According to r2SCAN+D4, Al2TeSe (P2_1/m, #11) has a formation enthalpy of -0.61 eV atom⁻¹.
According to r2SCAN+rVV10, LiCu3SiS4 (Pnma, #62) has a D_calc of 4.03 g/cm3 and an atomization energy per atom of 4.11 eV atom⁻¹.
According to our DFT code (PBEsol), HfO2: polar orthorhombic HfO2 with 1 O, 1 Si, 1 Y and 1 H added, and 2 Hf removed, in charge state −2, structure ce235e has an energy relative to the starting structure of -0.51 eV.
According to DFT (PBE), a (0001)-oriented surface of CsNi4S4 (R-3m, #166) (NM calculation) has a WF of 1.08 eV.
At the r2SCAN+rVV10 level, the (130) surface of BaGe2 (P6/mmm) shows a surface energy γ of 0.54 J/m2.
At the DFT code (LDA) level, Cd in Cu at 445 °C and −0.8 GPa (remark: positive pressure is hydrostatic tension) shows an activation energy for vacancy–solute exchange of 0.495 eV and a log10 solute diff. coeff. (cm2/s) of -16.12.
According to r2SCAN meta-GGA, TiSnO3 (R-3c, #167) has a D_calc of 5.97 g/cm3 and an atomization energy per atom of 5.65 eV atom⁻¹.
At the r2SCAN meta-GGA level, Si: silicon with 3 O and 1 H added, in charge state +1, structure d46019 shows an energy relative to the starting structure of -0.88 eV.
According to HSE06 hybrid DFT, scheelite zirconium orthogermanate has a computed band gap of 5.81 eV.
According to DFT (PBE), a (011)-oriented surface of CrIr (Pmma, #51) (NM calculation) has a surface energy γ of 2.78 J/m2.
According to VASP (PBEsol with hybrid band edges), GaSe doped with cadmium (10^17.3 cm⁻³) and tellurium (10^19.5 cm⁻³) at a growth temperature of 750 °C and an anion share of 0.85 has a log10 of the p-type carrier density in 1/cm³ of 16.15, a base-10 logarithm of the compensating charge per cubic centimeter of 16.85 and a supersaturation Δμ of -0.110 eV.
According to r2SCAN+rVV10, a (010)-oriented surface of ScGaS3 (Cmc2_1, #36) has an IE (semilocal DFT) of 6.77 eV and a depth of the conduction band minimum below the vacuum level in semilocal DFT of 4.81 eV.